Compound; Space group; Case; Method; Remark; Result; measured
CuO2Sn; P4mm; two-dimensional (2D) nanosheet, 2 layers; DFT (PBEsol); doubtful; N(E_F) 0.262 states/eV per atom; -
GeSe2; -; (110) film, about 7 Å thick, with S for the outermost Se; DFT (LDA); -; N(E_F) 0.365 states/eV per atom; -
Si2Ta; I4/mmm; (001) slab, 12.3 Å film; BLYP; -; N(E_F) 0.345 states/eV per atom; -
NbTa5; P2/m; (100) slab, 11.3 Å film; DFT (PBEsol); -; N(E_F) 1.120 states/eV per atom; -
TaSe2; P63/mmc; -; WC; -; N(E_F) 0.932 states/eV per atom; -
CaZrSi2; -; (010) film, about 8 Å thick (on the ordered crystal's own axes); r2SCAN+SOC; -; N(E_F) 0.785 states/eV per atom; -
S2Ta; R-3m; -; optB88-vdW; -; "N(E_F) 0.497 states/eV per atom; mean carrier speed at the Fermi energy 5.924 10⁵ m/s"; -
NbS4Se2W2; Cm; two-dimensional (2D) nanosheet, 1 layer; r2SCAN+D3(BJ)+SOC; doubtful; N(E_F) 0.399 states/eV per atom; -
HgPb2Sn; Cm; (010) slab, 3.4 Å film; DFT (r2SCAN); doubtful; N(E_F) 0.379 states/eV per atom; -
beta-tin-type InSb; I-4m2; (100) slab, 17.9 Å film; revPBE; -; N(E_F) 0.510 states/eV per atom; -
AsIn3P2; P4mm; (110) slab, 8.5 Å film; DFT (PBEsol); -; N(E_F) 0.378 states/eV per atom; -
C2NbSi; -; (11-20) thin film, about 8 Å thick, with W for the outermost Nb; DFT (PBE); -; N(E_F) 0.360 states/eV per atom; -
NiSnTi2; Ama2; (100) slab, 6.8 Å film; PW91; doubtful; N(E_F) 1.245 states/eV per atom; -
body-centered cubic W; -; (111) slab, 21.1 Å film; DFT (PBE); -; N(E_F) 0.386 states/eV per atom; -
rock-salt AlAs; Fm-3m; (001) surface, 13.1 Å film; WC; doubtful; N(E_F) 0.373 states/eV per atom; -
LiAg3; P63/mmc; (10-11) surface, 10.1 Å film; DFT (PBEsol); -; N(E_F) 0.269 states/eV per atom; -
Si2TaTi; Pmc2_1; -; DFT (PBEsol); doubtful; N(E_F) 0.457 states/eV per atom; -
B2 CoFe; Pm-3m; -; DFT (PBE); -; "N(E_F) 0.734 states/eV per atom; mean carrier speed at the Fermi energy 3.410 10⁵ m/s; spin polarization near E_F -60.78 %; maximum spin magnetic moment on a single atom 2.809 μ_B"; ordered moment = 2.9 μB (for Fe, ordered alloy, neutron diffraction and magnetometer)
TiSnSe4; P2/m; -; DFT (PBE); -; N(E_F) 0.287 states/eV per atom; -
Ru2ScTa; Fm-3m; (110) slab, 8.9 Å film; DFT (PBEsol); doubtful; N(E_F) 0.479 states/eV per atom; -
HfSeTe; P3m1; two-dimensional (2D) nanosheet, 1 layer; rev-vdW-DF2; -; N(E_F) 0.264 states/eV per atom; -
AlGaMn2; Pmmm; -; DFT (PBEsol); -; "N(E_F) 0.520 states/eV per atom; spin polarization near E_F -35.79 %; maximum spin magnetic moment on a single atom 2.439 μ_B"; -
PtNiGeSi; Pmn21; (100) surface, 5.3 Å film; DFT (PBE); -; N(E_F) 0.492 states/eV per atom; -
face-centered cubic Co; -; (110) slab, 20.0 Å film; DFT (PBE); -; "N(E_F) 1.180 states/eV per atom; spin polarization near E_F -74.27 %; maximum spin magnetic moment on a single atom 1.885 μ_B"; -
B31 NiSi; -; (100) slab, 7.6 Å film; DFT (LDA); -; N(E_F) 0.571 states/eV per atom; -
FeHfSe; F-43m; (110) slab, 10.1 Å film; DFT (PBE); doubtful; N(E_F) 0.339 states/eV per atom; -
2H-VTe2; P63/mmc; sheet, 4 layers; DFT (LDA); -; "N(E_F) 0.454 states/eV per atom; spin polarization near E_F -26.52 %; maximum spin magnetic moment on a single atom 0.807 μ_B"; -
fcc Ni; -; (110) slab, 9.8 Å film; DFT (PBEsol); -; "N(E_F) 1.714 states/eV per atom; spin polarization near E_F -81.90 %; maximum spin magnetic moment on a single atom 0.778 μ_B"; -
NiPtSi2; Pmc2_1; (010) slab, 11.7 Å film; DFT (LDA); -; N(E_F) 0.581 states/eV per atom; -
S2Se2SnTi; Cm; two-dimensional (2D) nanosheet, 2 layers; DFT (PBE); -; N(E_F) 0.198 states/eV per atom; -
ReW2; -; (001) thin film, about 13 Å thick ({110} on the underlying cubic axes), with Mo for the outermost W; DFT (PBEsol); -; N(E_F) 0.967 states/eV per atom; -
B11 CuTi; -; (001) slab, 11.7 Å film; DFT (LDA); -; N(E_F) 1.249 states/eV per atom; -